Simulation summary

Task: estimate the r2SCAN+rVV10 result for ordered BiSbS1.5Te0.25Se1.25 in Pm, no. 6.
Answer: conduction-band effective mass 0.20 m_e

Task: estimate the RPBE result for tetragonal TlInSe2 in I4/mcm.
Answer: conduction-band effective mass 0.40 m_e

Q: What does GGA-PBE give for InGa2Al2As5 in Cm?
A: The conduction-band effective mass is 0.04 m_e.

Task: estimate the GGA-PBE result for H4MnO2BrCl in Cm, no. 8 (remark: doubtful).
Answer: conduction-band effective mass 2.47 m_e

Q: What does optB86b-vdW give for Sc2GeSiO7 in Cm, no. 8?
A: The conduction-band effective mass is 2.18 m_e.

Task: estimate the GGA-PBEsol result for ordered Sc0.5In0.5N in P3m1, no. 156.
Answer: conduction-band effective mass 0.20 m_e

Q: What does GGA-PBE give for ordered Cd0.4Zn0.6Se0.4Te0.6 in R3m, no. 160 (remark: doubtful: the gap is so narrow that the bands may be inverted)?
A: The conduction-band effective mass is 0.05 m_e.

Task: estimate the GGA-PBE result for AlBiLa2O6 in R-3, no. 148.
Answer: conduction-band effective mass 0.87 m_e